rutile-type TiO2 with 1 substitutional Be on the Ti sublattice and 2 interstitial H per 16-formula-unit cell, stress-free P1 cell, most stable atomic arrangement found, axes from the ideal rutile unit cell (a ≤ b) by DFT (PBEsol) (remark: not checked against measurements; the rutile cell is partly reconstructed; the rutile cell can't hold a distortion that may lower it; undoped rutile TiO2 comes out much too soft; includes local shifts around the defects) => mean polar displacement of Ti along a 0.000 Å, mean polar displacement of Ti along b 0.020 Å, mean polar displacement of Ti along c 0.041 Å
SrTiO3 perovskite, (110) film at +3% biaxial strain, space group Cc, pseudocubic axes a ≤ b by DFT (PBEsol) (remark: not checked against measurements; omits the quantum motion that keeps real SrTiO3 non-polar) => mean polar displacement of Ti along a 0.091 Å, mean polar displacement of Ti along b 0.091 Å, mean polar displacement of Ti along c 0.140 Å
Y/F co-substituted rutile TiO2 (1 Ti-site Y and 1 O-site F per 8 f.u.), lowest-energy configuration in the search, zero-stress geometry, symmetry Cm, a ≤ b along the parent rutile axes by r2SCAN+rVV10 (remark: not checked against measurements; undoped rutile TiO2 comes out much too soft; includes local shifts around the defects) => mean polar displacement of Ti along a 0.050 Å, mean polar displacement of Ti along b 0.050 Å, mean polar displacement of Ti along c 0.004 Å, ionic polarization from formal charges 12.7 μC/cm²
anatase TiO2 with 2 Bi for Ti and 1 O vacancy in 12 formula units, lowest arrangement found, stress-free, space group P1, the ideal anatase cell's axes a ≤ b by DFT-LDA (remark: not checked against measurements; the anatase cell is partly reconstructed; includes local shifts around the defects) => mean polar displacement of Ti along a 0.039 Å, mean polar displacement of Ti along b 0.012 Å, mean polar displacement of Ti along c 0.004 Å, ionic polarization from formal charges 13.9 μC/cm²
perovskite SrTiO3 with 2 Ga for Ti and 1 O vacancy in 4 formula units, lowest arrangement found, stress-free, space group Amm2, pseudocubic axes a ≤ b ≤ c by DFT (PBEsol) (remark: not checked against measurements; omits the quantum motion that keeps real SrTiO3 non-polar; includes local shifts around the defects) => mean polar displacement of Ti along a 0.000 Å, mean polar displacement of Ti along b 0.000 Å, mean polar displacement of Ti along c 0.069 Å
rutile-structured TiO2 with 2 aluminum substituted for titanium and 1 missing oxygen atom per 8 formula units, film orientation: (101), strain: 50% of that for lattice match to SnO2, configuration: lowest-energy found, space group: P1, axes: ideal rutile by DFT (PBEsol) (remark: not checked against measurements; undoped rutile TiO2 comes out much too soft; includes local shifts around the defects) => mean polar displacement of Ti along a 0.066 Å, mean polar displacement of Ti along b 0.060 Å, mean polar displacement of Ti along c 0.049 Å
anatase cell of 16 TiO2 units with 1 Sc and 1 V occupying Ti positions, most stable configuration found, fully relaxed cell, P1 symmetry, ideal anatase axes with a ≤ b by DFT (PBEsol) (remark: not checked against measurements; includes local shifts around the defects) => mean polar displacement of Ti along a 0.007 Å, mean polar displacement of Ti along b 0.004 Å, mean polar displacement of Ti along c 0.001 Å
CaTiO3 perovskite, (111) film at +2% biaxial strain, space group Pc, pseudocubic axes a ≤ b ≤ c by r2SCAN+rVV10 (remark: not checked against measurements) => mean polar displacement of Ti along a 0.038 Å, mean polar displacement of Ti along b 0.038 Å, mean polar displacement of Ti along c 0.076 Å
(110) SrTiO3/BaZrO3 perovskite SL, 1 and 1 cation planes in turn, stress-free, space group Fmm2, pseudocubic axes a ≤ b by DFT-LDA (remark: not checked against measurements; omits the quantum motion that keeps real SrTiO3 non-polar) => mean polar displacement of Ti along a 0.000 Å, mean polar displacement of Ti along b 0.000 Å, mean polar displacement of Ti along c 0.216 Å
TiO2 (anatase, 8 f.u.) with Ti partially replaced by 1 Be and 2 Ta, most stable configuration found, fully relaxed cell, P1 symmetry, ideal anatase axes with a ≤ b by DFT (PBEsol) (remark: not checked against measurements; includes local shifts around the defects) => mean polar displacement of Ti along a 0.012 Å, mean polar displacement of Ti along b 0.021 Å, mean polar displacement of Ti along c 0.015 Å
perovskite BaTiO3, (001) film at -2% biaxial strain, space group P4mm, pseudocubic axes a ≤ b by DFT-LDA (remark: not checked against measurements) => mean polar displacement of Ti along a 0.000 Å, mean polar displacement of Ti along b 0.000 Å, mean polar displacement of Ti along c 0.165 Å
Ti-site-substituted SrTiO3 in the perovskite structure (1 Zr per 8 f.u.), stress-free, space group R3, pseudocubic axes a ≤ b ≤ c by r2SCAN+rVV10 (remark: not checked against measurements; omits the quantum motion that keeps real SrTiO3 non-polar; includes local shifts around the defects) => mean polar displacement of Ti along a 0.066 Å, mean polar displacement of Ti along b 0.066 Å, mean polar displacement of Ti along c 0.066 Å
rutile TiO2 with 1 Nd for Ti and 1 F for O in 8 formula units, lowest arrangement found, stress-free, space group P1, the ideal rutile cell's axes a ≤ b by r2SCAN+rVV10 (remark: not checked against measurements; the rutile cell is partly reconstructed; undoped rutile TiO2 comes out much too soft; includes local shifts around the defects) => mean polar displacement of Ti along a 0.032 Å, mean polar displacement of Ti along b 0.031 Å, mean polar displacement of Ti along c 0.004 Å
rutile-structured TiO2 with 1 barium substituted for titanium and 1 missing oxygen atom per 12 formula units, stress-free P1 cell, most stable atomic arrangement found, axes from the ideal rutile unit cell (a ≤ b) by DFT-LDA (remark: not checked against measurements; the rutile cell is probably only metastable; the rutile cell is partly reconstructed; the rutile cell can't hold a distortion that may lower it; undoped rutile TiO2 comes out much too soft; includes local shifts around the defects) => mean polar displacement of Ti along a 0.018 Å, mean polar displacement of Ti along b 0.010 Å, mean polar displacement of Ti along c 0.048 Å
Sr-site-substituted SrTiO3 in the perovskite structure (4 Ba per 8 f.u.), one quasi-random cell, (111) film at +2% biaxial strain, space group Cc, pseudocubic axes a ≤ b ≤ c by DFT (PBEsol) (remark: not checked against measurements; for one orientation of the dopants; omits the quantum motion that keeps real SrTiO3 non-polar; includes local shifts around the defects) => mean polar displacement of Ti along a 0.119 Å, mean polar displacement of Ti along b 0.107 Å, mean polar displacement of Ti along c 0.107 Å
perovskite SrTiO3 with 1 Ti for Sr and 1 Sr vacancy in 4 formula units, lowest arrangement found, stress-free, space group P1, pseudocubic axes a ≤ b ≤ c by r2SCAN+rVV10 (remark: not checked against measurements; omits the quantum motion that keeps real SrTiO3 non-polar; includes local shifts around the defects) => mean polar displacement of Ti along a 0.116 Å, mean polar displacement of Ti along b 0.088 Å, mean polar displacement of Ti along c 0.495 Å, ionic polarization from formal charges 75.3 μC/cm²